reaction of HF with Ge(OH)(SiH3)3 in water to give H2O and GeF(SiH3)3, solutes in molecular (undissociated) form, 1 M in pure water, implicit solvation only | DLPNO-CCSD(T)/CBS//B3LYP-D4 plus ωB97M-V/SMD solvation (remark: checked against only a few measurements; the continuum hydrates HF too weakly) | reaction Gibbs energy Δ_rG at 25 °C -27.2 kJ/mol
the aqueous reaction H2O + Hf(OH)3(OHfF2(OH)) → HfF2(OH)2 + Hf(OH)4, undissociated molecules at 1 mol/L in pure water, no explicit solvent | ωB97M-V/C-PCM//B3LYP-D4 (remark: checked against only a few measurements) | reaction Gibbs energy Δ_rG at 25 °C -0.6 kJ/mol
reaction of HOCl with GeH3(GeH3) in water to give HCl and GeH3(OGeH3), solutes in molecular (undissociated) form, 1 M in pure water, implicit solvation only | LC-ωPBE-D3(BJ)/SMD//B3LYP-D4 (remark: checked against only a few measurements) | reaction Gibbs energy Δ_rG at 25 °C -263.8 kJ/mol
reaction of H2O with Se(GeH3)(GeH2OH) in water to give SeH(GeH3) and GeH2(OH)2, solutes in molecular (undissociated) form, 1 M in pure water, implicit solvation only | ωB97M-V/SMD//B3LYP-D4 (remark: checked against only a few measurements) | reaction Gibbs energy Δ_rG at 25 °C 15.0 kJ/mol | reaction electronic energy 36.2 kJ/mol
aqueous reaction H3PO4 + In(OH)2(NHInF(OH)(H2O))(H2O) → P(O)(OH)2(OInF(OH)(H2O)) + In(OH)2(NH2)(H2O), solutes in molecular (undissociated) form, 1 M in pure water, implicit solvation only | LC-ωPBE-D3(BJ)/SMD//B3LYP-D4 (remark: checked against only a few measurements) | reaction Gibbs energy Δ_rG at 25 °C -35.4 kJ/mol
H3PO4 + SnF3(OSi(OH)3) → SnF3(OP(O)(OH)2) + Si(OH)4 (aqueous phase), solutes in molecular (undissociated) form, 1 M in pure water, implicit solvation only | r²SCAN-D4/SMD//B3LYP-D4 (remark: checked against only a few measurements) | reaction Gibbs energy Δ_rG at 25 °C 5.5 kJ/mol
the aqueous reaction HBr + AlCl2(PH2)(H2O) → PH3 + AlBrCl2(H2O), undissociated molecules at 1 mol/L in pure water, no explicit solvent | LC-ωPBE-D3(BJ)/SMD//B3LYP-D4 (remark: checked against only a few measurements) | reaction Gibbs energy Δ_rG at 25 °C -110.1 kJ/mol
aqueous-phase reaction between HCl and ZrF3(OSi(OH)3) producing Si(OH)4 and ZrF3Cl, solutes in molecular (undissociated) form, 1 M in pure water, implicit solvation only | ωB97M-V/C-PCM//B3LYP-D4 (remark: checked against only a few measurements) | reaction Gibbs energy Δ_rG at 25 °C -8.9 kJ/mol
reaction of CH3C(O)OOH with SiF3(SiH2PH2) in water to give CH3COOH and SiF3(OSiH2PH2), solutes in molecular (undissociated) form, 1 M in pure water, implicit solvation only | DLPNO-CCSD(T)/CBS//B3LYP-D4 plus ωB97M-V/SMD solvation (remark: checked against only a few measurements) | reaction Gibbs energy Δ_rG at 25 °C -549.9 kJ/mol
reaction of H2O with SiH2(OH)(SiH3) in water to give SiH(OH)2(SiH3) and H2, solutes in molecular (undissociated) form, 1 M in pure water, implicit solvation only | r²SCAN-D4/SMD//B3LYP-D4 (remark: checked against only a few measurements) | reaction Gibbs energy Δ_rG at 25 °C -82.7 kJ/mol
reaction of HOCl with SiH(SiH3)2(OSiH3) in water to give HCl and Si(OH)(SiH3)2(OSiH3), solutes in molecular (undissociated) form, 1 M in pure water, implicit solvation only | PBE0-D3(BJ)/SMD//B3LYP-D4 (remark: checked against only a few measurements) | reaction Gibbs energy Δ_rG at 25 °C -339.9 kJ/mol
the aqueous reaction HCl + SnF3(OSi(OH)3) → Si(OH)4 + SnF3Cl, undissociated molecules at 1 mol/L in pure water, no explicit solvent | r²SCAN-D4/SMD//B3LYP-D4 (remark: checked against only a few measurements) | reaction Gibbs energy Δ_rG at 25 °C -54.2 kJ/mol
reaction of CH3C(O)OOH with SiH2(NH2)2 in water to give CH3COOH and SiH(OH)(NH2)2, solutes in molecular (undissociated) form, 1 M in pure water, implicit solvation only | ωB97M-V/SMD//B3LYP-D4 (remark: checked against only a few measurements) | reaction Gibbs energy Δ_rG at 25 °C -449.7 kJ/mol | reaction electronic energy -459.2 kJ/mol
reaction of H2O2 with SiF(OH)2(GeH3) in water to give H2O and SiF(OH)2(OGeH3), solutes in molecular (undissociated) form, 1 M in pure water, implicit solvation only | ωB97M-V/C-PCM//B3LYP-D4 (remark: checked against only a few measurements) | reaction Gibbs energy Δ_rG at 25 °C -469.5 kJ/mol
the aqueous reaction H2O + Sn(OH)(CH3)2(OSn(OH)2(CH3)) → Sn(OH)2(CH3)2 + Sn(OH)3(CH3), undissociated molecules at 1 mol/L in pure water, no explicit solvent | LC-ωPBE-D3(BJ)/SMD//B3LYP-D4 (remark: checked against only a few measurements) | reaction Gibbs energy Δ_rG at 25 °C -5.6 kJ/mol
aqueous-phase reaction between H2O2 and Si(OH)3(NHSi(OH)3) producing Si(OH)3(NH2) and Si(OH)3(OOH), solutes in molecular (undissociated) form, 1 M in pure water, implicit solvation only | DLPNO-CCSD(T)/CBS//B3LYP-D4 plus ωB97M-V/SMD solvation (remark: checked against only a few measurements) | reaction Gibbs energy Δ_rG at 25 °C -17.5 kJ/mol
the aqueous reaction HF + SiF3(SiF3) → SiHF3 + SiF4, undissociated molecules at 1 mol/L in pure water, no explicit solvent | ωB97M-V/C-PCM//B3LYP-D4 (remark: checked against only a few measurements) | reaction Gibbs energy Δ_rG at 25 °C -168.6 kJ/mol
aqueous-phase reaction between H2O and Si(OH)3(OSc(OH)2(H2O)) producing Si(OH)4 and Sc(OH)3(H2O), solutes in molecular (undissociated) form, 1 M in pure water, implicit solvation only | LC-ωPBE-D3(BJ)/SMD//B3LYP-D4 (remark: checked against only a few measurements) | reaction Gibbs energy Δ_rG at 25 °C 20.1 kJ/mol
reaction of SiH(NH2)2(SiH3) with H2O2 in water to give SiH(NH2)2(OSiH3) and H2O, solutes in molecular (undissociated) form, 1 M in pure water, implicit solvation only | DLPNO-CCSD(T)/CBS//B3LYP-D4 plus ωB97M-V/SMD solvation (remark: checked against only a few measurements) | reaction Gibbs energy Δ_rG at 25 °C -553.7 kJ/mol
reaction of HF with Zn(OH)(TeH)(H2O)2 in water to give ZnF(OH)(H2O)2 and TeH2, solutes in molecular (undissociated) form, 1 M in pure water, implicit solvation only | ωB97M-V/C-PCM//B3LYP-D4 (remark: checked against only a few measurements) | reaction Gibbs energy Δ_rG at 25 °C 23.8 kJ/mol
the aqueous reaction SiF3(Ge(GeH3)3) + H2O → SiF3(OH) + GeH(GeH3)3, undissociated molecules at 1 mol/L in pure water, no explicit solvent | PBE0-D3(BJ)/SMD//B3LYP-D4 (remark: checked against only a few measurements) | reaction Gibbs energy Δ_rG at 25 °C -74.9 kJ/mol
reaction of H2O with GeF(OH)2(GeH3) in water to give GeH4 and GeF(OH)3, solutes in molecular (undissociated) form, 1 M in pure water, implicit solvation only | PBE0-D3(BJ)/SMD//B3LYP-D4 (remark: checked against only a few measurements) | reaction Gibbs energy Δ_rG at 25 °C 8.3 kJ/mol
reaction producing ScF2(OOH)(H2O) plus Sc(OH)2(NH2)(H2O) from Sc(OH)2(NHScF2(H2O))(H2O) and H2O2 in aqueous medium, solutes in molecular (undissociated) form, 1 M in pure water, implicit solvation only | r²SCAN-D4/SMD//B3LYP-D4 (remark: checked against only a few measurements) | reaction Gibbs energy Δ_rG at 25 °C -68.9 kJ/mol
reaction of HCl with Cd(OH)(SH)(H2O)2 in water to give H2S and CdCl(OH)(H2O)2, solutes in molecular (undissociated) form, 1 M in pure water, implicit solvation only | r²SCAN-D4/SMD//B3LYP-D4 (remark: checked against only a few measurements) | reaction Gibbs energy Δ_rG at 25 °C -43.5 kJ/mol